{"formula": "Zr6Co16Ge7", "sg": "Fm-3m, no. 225", "xc": "r2SCAN", "K0 [GPa]": 175}